Formula; System; Theory; Remark; Result
Cl-covered Si(001)-2×1, strained by −3.0% in its plane; "reaction Sn (second layer) + Si (top layer) → Sn (top layer) + Si (second layer) (direct exchange between the top two layers; the two bonded atoms swap places directly, with no adatom or vacancy to help), 2.22 nm² cell"; rev-vdW-DF2//r²SCAN+rVV10; not checked against measurements; energy of reaction -0.11 eV
CH2C* dissociation into CH2* and C* on the Al/Co-terminated CoAl(110) surface; -; rev-vdW-DF2; not checked against measurements; ΔrE for separately adsorbed species 0.72 eV
CH3C(O)NCH2* → CH3C(O)NCH* + H* on Rh(111); -; rev-vdW-DF2; not checked against measurements; ΔrE for separately adsorbed species 0.09 eV
clean ruthenium (0001) surface; "reaction Hf(NMe2)4 → C8H23HfN4* + H* (by C-H scission; Hf(NMe2)4 = tetrakis(dimethylamido)hafnium) at a full inhibitor layer of C6H6 (bound by C6H6 → C6H6*; 2.5 per nm²), less one molecule per cell,, 1.57 nm² cell"; rev-vdW-DF2//r²SCAN+rVV10; "not checked against measurements; no path to this product was searched; the inhibitors move aside, over an unknown barrier"; energy of the adsorbed products relative to the separated reactants -1.20 eV
hydrogenated amorphous silicon carbonitride (SiCN:H) with 39% H (modelled as Si36N22C28H54); reaction Si-CH3 + HF → Si-F + CH4 of one molecule with one Si-CH3 bond, at one 1.85 Å bond picked for a low product, with the attacked Si bonded to 2 N and 2 C, and the leaving C to 3 H and 1 Si at angles of 108°, 110° and 114° to the bond; rev-vdW-DF2 on r²SCAN+rVV10 geometries; "the same calculation in r2SCAN+rVV10 missed its lab check on reaction energies; the glass is a bond-switching model"; reaction energy (relative to the gas-phase molecule and pristine glass, by-product in the gas phase, negative if exothermic) -2.09 eV
surface step C2H2* + O* → CHC* + OH* on the (110) face of molybdenum; -; rev-vdW-DF2; not checked against measurements; ΔrE for separately adsorbed species 1.08 eV
the reaction HN(CH3)2* → N(CH3)2* + H* on Si-terminated Mo5Si3(110); -; RPBE//rev-vdW-DF2; not checked against measurements; ΔrE for separately adsorbed species -0.58 eV
AlN(0001) slab in which three of every four top aluminum atoms carry NH2 and the fourth carries NH3; reaction N-H* + Mo(cht)(CO)3 → N-Mo(CO)3(cht·H)* (Mo(cht)(CO)3 = tricarbonyl(cycloheptatriene)molybdenum), 1.00 nm² cell; HSE06-D3(BJ)//r²SCAN+rVV10; "not checked against measurements; the polar slab has an unscreened field"; reaction energy from the separated reactants to the adsorbed products, with the surface annealed 1.22 eV
bond-breaking step that turns adsorbed NH3 into adsorbed NH2 plus hydrogen adatom on Al/Sc-terminated Al3Sc(111); -; rev-vdW-DF2; not checked against measurements; ΔrE for separately adsorbed species -0.44 eV
amorphous Ta2O5 with 4.7×10¹⁴ OH/cm²; reaction Ru(acac)2(CO)2 → Ru(acac)(CO)2* + acac* (Ru(acac)2(CO)2 = bis(acetylacetonato)dicarbonylruthenium), 1.27 nm² cell; ωB97M-V//r²SCAN+rVV10; "not checked against measurements; one patch of a glass that a learned potential made; the slab has a lower form"; reaction energy from the separated reactants to the adsorbed products, with the surface annealed -0.44 eV
non-crystalline SiOCN with 11 atom % H (represented by Si40O40N18C10H14); reaction Si-C + H2O → Si-OH + H-C of one molecule with one Si-C bond, mean over 3 typical bonds; r²SCAN on r²SCAN+rVV10 geometries; "the same calculation in r2SCAN+rVV10 missed its lab check on reaction energies; the glass is a bond-switching model"; overall reaction energy from the free gas molecule and guest-free glass to the product (negative if downhill) 0.04 eV
the reaction CH2OH* → CHOH* + H* on Al-terminated Al3Ti(110); -; optB88-vdW//rev-vdW-DF2; not checked against measurements; ΔrE for separately adsorbed species 0.71 eV
Cu2O(100) with 5.6 bridging OH per nm² (a model of copper's native oxide), carrying the product of O-H* + Ru(PhEt)(Et-chd) → O-Ru(PhEt)(Et-chd·H)*; reaction Ru(PhEt)(Et-chd·H)* + H2 → RuH(PhEt)* + Et-chd·H2, 1.43 nm² cell; optB88-vdW//r²SCAN+rVV10; not checked against measurements; ΔE_rxn (separated reactants → separated products) -0.63 eV
otherwise bare Si(001)-(2×1); "reaction BH2* → BH* + H* (decomposition of an adsorbed fragment; the group's H moves to a surface Si atom that is three or more bonds from its site, and its B atom bonds to a surface Si atom that is two bonds from its site) at neighbouring atoms of two dimers in one row (Si-BH2 and Si-H), 2.36 nm² cell"; rev-vdW-DF2//r²SCAN+rVV10; "not checked against measurements; a state with two lone dangling bonds may have a lower, spin-polarized form; the reference surface isn't in its lowest form; the surface rearranged as it relaxed"; energy of reaction -0.61 eV
the reaction SiCl2N(CH3)2* → SiClN(CH3)2* + Cl* on Ru/Si-terminated CsCl-type RuSi(110); -; optB88-vdW//rev-vdW-DF2; not checked against measurements; ΔrE for separately adsorbed species 0.25 eV
clean InN(0001)-(2×2) surface with In adatoms; "reaction SiH4(g) → SiH3* + H* (dissociative adsorption; SiH3 goes to the In adatom and H to the In rest atom) at an adatom and the nearest rest atom (bare In and bare In), 1.30 nm² cell"; RPBE//r²SCAN+rVV10; "not checked against measurements; its electronic state is in doubt; other bonds change too"; E(product) − E(separated reactants) -0.05 eV
I-covered Co(0001) (4.8 I atoms per nm² on the terrace); etch step *CoI + *I → CoI2(g) (the Co is an adatom, and takes I from the terrace), 0.84 nm² cell; r²SCAN+rVV10; "not checked against measurements; another form of the site takes a further ligand with no barrier; other bonds change too"; reaction energy to the adsorbed products, before desorption -0.27 eV
splitting of surface-bound AlH(CH3)2 into surface-bound Al(CH3)2 and H on the Al/Ni-terminated (110) face of NiAl already carrying 8.5 CO adsorbates per square nanometer; 0.94 nm² cell; RPBE//rev-vdW-DF2; "this method puts whole depositions too far uphill; the products may have a lower form, or attract"; ΔrE for separately adsorbed species -0.51 eV
elementary step C2H4_ads → 2 CH2_ads at the Si-terminated tetragonal MoSi2(112) surface; -; rev-vdW-DF2; not checked against measurements; ΔrE for separately adsorbed species 0.15 eV
bond scission of adsorbed Ta(CH3)Cl2 that gives TaCl2* and CH3* on the Si-terminated (10-12) surface of TaSi2; -; RPBE//rev-vdW-DF2; "this method puts whole depositions too far uphill; the surface itself rearranges"; ΔrE for separately adsorbed species -0.42 eV
fluorinated silicate glass (SiOF) containing 7 at.% F (Si36F8O68 cell); reaction Si-O + NH3 → Si-NH2 + H-O of one molecule with one Si-O bond, mean over 3 typical bonds; PBE0-D3(BJ) on r²SCAN+rVV10 geometries; "the same calculation in r2SCAN+rVV10 missed its lab check on reaction energies; the glass is a bond-switching model"; overall reaction energy from the free gas molecule and guest-free glass to the product (negative if downhill) 0.79 eV
Si0.5Ge0.5(001)-(2×1) at the Si in-plane lattice parameter (ε = −2.0%), otherwise clean; reaction H* + H* → H2(g) (recombinative desorption) at neighbouring atoms of two dimers in one row (Ge-H and Ge-H), 2.36 nm² cell; r²SCAN+rVV10; "not checked against measurements; a state with two lone dangling bonds may have a lower, spin-polarized form; one random arrangement of the alloy"; "ΔE to the non-interacting products (reaction energy) 1.00 eV; reaction energy to the adsorbed products, before desorption 0.92 eV; ΔE_des of the gaseous product 0.07 eV"
amorphous SiBCN with 8% H (modelled as Si28B24N54C8H10); reaction Si-C + HBr → Si-Br + H-C of one molecule with one Si-C bond, at one 1.89 Å bond picked for a low transition state and as typical, with the attacked Si bonded to 2 N and 2 C, and the leaving C to 1 B and 3 Si at angles of 81°, 103° and 115° to the bond; PBE0-D3(BJ) on r²SCAN+rVV10 geometries; "the same calculation in r2SCAN+rVV10 missed its lab check on reaction energies; the glass is a bond-switching model; other bonds change too; this glass's gap and easiest reactions may be those of defects; the molecule splits at another bond first"; overall reaction energy from the free gas molecule and guest-free glass to the product (negative if downhill) -0.23 eV
amorphous HfO2 with 6.7 OH per nm²; "reaction O-H* + Hf(MeCp)2Me(OMe) → O-Hf(MeCp)2(OMe)* + CH4 (Hf(MeCp)2Me(OMe) = methoxo(methyl)bis(methylcyclopentadienyl)hafnium) at a full inhibitor layer of trimethoxy(propyl)silane (bound by Si(nPr)(OMe)3 + H* → SiC5H13O2* + CH4O; 2.5 per nm²), less one molecule per cell,, 1.19 nm² cell"; optB88-vdW//r²SCAN+rVV10; "not checked against measurements; one patch of a glass that a learned potential made"; "energy of the adsorbed products relative to the separated reactants -1.67 eV; ΔE_rxn (separated reactants → separated products) -1.74 eV"